formula, system, functional, remark, result
gas-phase reaction BEt3 + H2O → BEt2(OH) + C2H6, -, transition-state theory on ωB97M-V//PBE0-D3(BJ), not checked against measurements; the barrier from the reactants' complex may be much higher, log10 of the effective first-order rate constant in s⁻¹ for 100 Pa of coreactant at 200 °C -7.8; log10 of the effective first-order rate constant in s⁻¹ for 100 Pa of coreactant at 300 °C -6.0; log10 of the effective first-order rate constant in s⁻¹ for 100 Pa of coreactant at 400 °C -4.7
abstraction ZnCl2(g) + CH3(g) → ZnCl(g) + CH3Cl(g), -, ωB97X-D3(BJ), -, activation entropy at 298 K and 1 bar relative to the separated reactants on the doublet surface -99.7 J/(mol K); change in zero-point energy on going from the free reactants to the doublet transition state 12.2 kJ/mol
amorphous InGaZnO4 of low density (5.24 g/cm³), "O atom (bonded to 1 In, 1 Ga and 1 Zn; to 1 In and 2 Ga without the defect; 3.88 Å from the defect) at interstitial H (charge +1; as a hydroxyl; nearest metals Ga at 2.4 Å, Ga at 2.5 Å, Zn at 2.9 Å, Zn at 3.1 Å and Ga at 3.2 Å)", r2SCAN, such values missed their lab check; a learned potential made the glass, C_Q (e²qQ/h) of ¹⁷O 3.16 MHz; asymmetry parameter η of the electric field gradient tensor 0.77
α-cristobalite SiO2(101) with 4.9 single silanols per nm², "etch step (*NH)(*O)2SiF + HF(g) + HF(g) → (*NH)(*O)SiF2 + *OH + HF(g) (HF breaking the Si-O back bond, with a second HF as the proton's relay; NH in place of one of the site's O neighbours), 1.63 nm² cell", r²SCAN+rVV10, -, bond length d_Si–F in the product for the bond formed in the reaction 1.59 Å; bond length d_O–H in the product for the bond formed in the reaction 0.97 Å
C adatom on Rh(211) already carrying 7.5 O atoms/nm², in-plane cell area 1.07 nm², optB88-vdW//rev-vdW-DF2, "the same calculation in rev-vdW-DF2 missed its lab check on clean surfaces; the layer rearranges into a higher form than its reference, and a lower one may exist", formation energy referenced to gas-phase CH4 and H2 1.54 eV; ΔΔE_ads vs. clean surface (positive = weaker binding) 0.47 eV
elementary step cyclo[C(CHCH3)CHCHCHCH]* + O* -> cyclo[C(CHCH2)CHCHCHCH]* + OH* on the Ru(0001) surface, -, RPBE//rev-vdW-DF2, not checked against measurements, "surface reaction energy ΔE, each adsorbate in its own cell 0.49 eV"
"Si0.5Ge0.5(100)-(2×1), with one F on each dimer atom", "etch step (*Ge)SiF3 + HF(g) → *GeH + SiF4(g) (HF breaking the last Si-Ge back bond; once the site has reacted with 2 F2), at a site where one Si atom starts bonded to F at 1.56, F at 1.59, F at 1.59, Ge at 2.36 Å, 1.22 nm² cell", HSE06-D3(BJ)//r²SCAN+rVV10 with a ωB97M-V cluster correction, not checked against measurements; one random arrangement of the alloy; other bonds change too, "energy change of reaction, separated reactants to products after desorption -1.15 eV; energy change from the separated reactants to the products as adsorbed, desorption not included -1.59 eV; E_des(product) 0.44 eV"
"dissociative electron ionisation of an isolated RuHF3 molecule giving neutral RuHF2, F⁺ and 2 outgoing electrons", -, ωB97M-V//ωB97X-D3(BJ), not checked against measurements; a ground state's spin is unsure, thermodynamic threshold energy at 0 K 20.63 eV